Calculated properties

r²SCAN gives monoclinic Ac1 O3 Tl1 (space group P2<sub>1</sub>/m, no. 11) an E<sub>form</sub> of -2.19 eV/atom.
r2SCAN+rVV10 gives monoclinic Au2 Br11 Cs3 (space group P2<sub>1</sub>/c, no. 14) a magnetic moment of 0.00 μB/atom.